{"compound": "TiSn₂S₃Se₃", "space_group": "#156", "method": "optB88-vdW", "remark": "doubtful", "electron effective mass m* [mₑ]": 0.78}
{"compound": "AlLuSc₂O₆", "space_group": "#146", "method": "PBE", "electron effective mass m* [mₑ]": 2.03}
{"compound": "In2GaAl3N6", "space_group": "P31m", "system": "+2.4% uniaxial strain along [0001]", "method": "r2SCAN", "electron effective mass m* [mₑ]": 0.19}
{"compound": "Ta₂PbLi₂O₇", "space_group": "#139", "method": "PBE", "electron effective mass m* [mₑ]": 0.46}
{"compound": "TaInSn₂O₆", "space_group": "#123", "method": "PBEsol", "electron effective mass m* [mₑ]": 0.25}
{"compound": "PbPN3", "space_group": "Amm2", "method": "PBEsol", "electron effective mass m* [mₑ]": 0.27}
{"compound": "Zn2SnO4", "space_group": "Pbam", "system": "+1% biaxial strain in the (001) plane", "method": "PBEsol", "electron effective mass m* [mₑ]": 0.16, "experimental value": "unstrained Zn2SnO4 (Fd-3m): electron mass = 0.23 m_e"}
{"compound": "Tl₂IBr", "space_group": "#123", "method": "PBEsol", "electron effective mass m* [mₑ]": 0.31}
{"compound": "SiGe₅N₈", "space_group": "#6", "system": "+0.75% biaxial strain in the (001) plane", "method": "r2SCAN", "electron effective mass m* [mₑ]": 0.29}
{"compound": "CsKTeCl6", "space_group": "F-43m", "system": "+4.5% biaxial strain in the (111) plane", "method": "WC", "remark": "doubtful", "electron effective mass m* [mₑ]": 0.77}
{"compound": "W₂Se₃S", "space_group": "#8", "system": "+1.5% biaxial strain in the (100) plane", "method": "optB88-vdW", "electron effective mass m* [mₑ]": 0.51}
{"compound": "HfLi₂F₆", "space_group": "#162", "method": "PBE", "remark": "doubtful", "electron effective mass m* [mₑ]": 3.86}
{"compound": "AlB3P4", "space_group": "Imm2", "method": "r2SCAN+D3(BJ)", "electron effective mass m* [mₑ]": 0.25}
{"compound": "Ga₂B₃P₅", "space_group": "#44", "system": "-2.4% uniaxial strain along [001]", "method": "PBE", "electron effective mass m* [mₑ]": 0.30}
{"compound": "Zr₂TiHfS₈", "space_group": "#21", "system": "+3% biaxial strain in the (100) plane, other dimensions held", "method": "PBE", "electron effective mass m* [mₑ]": 0.27}
{"compound": "Sc2Ge2Te5", "space_group": "P-3m1", "system": "+0.5% biaxial strain in the (11-20) plane", "method": "LDA", "remark": "doubtful", "electron effective mass m* [mₑ]": 0.45}